DFT results

a-InGaZnO$_{4}$, Ga atom (neighbours O at 1.80, 1.86 and 1.87 Å; H at 1.60 Å; nearest metal In at 2.95 Å; 1.6 Å from the defect) at interstitial H (charge -1; as H on metal; nearest metals Ga at 1.6 Å, Zn at 1.8 Å, Zn at 2.9 Å, Zn at 3.2 Å and Zn at 3.3 Å) | r²SCAN (remark: such values missed their lab check; a learned potential made the glass; the structure isn't a minimum in HSE06; usually not the lowest form at this charge) | quadrupole interaction constant C_Q of the ⁷¹Ga nucleus: 12.2 MHz | quadrupole asymmetry parameter η: 0.10
α-cristobalite SiO2(101) with 4.9 single silanols per nm², C atom (in CH2O; bonded to 2 H and O, and to O of the surface) of reacted HCHO (turned into CH3O2 (with OH from the slab, on Si)), coverage 0.61 per nm² | r²SCAN on r²SCAN+rVV10 geometries (remark: other products may be lower) | atoms-in-molecules (AIM) charge on C in the ground state: 1.09 e | Bader charge on core-ionised C, counting the hole's positive charge: 0.01 e | adsorbate Bader electron gain in the core-hole state (overstates charge transfer): 0.65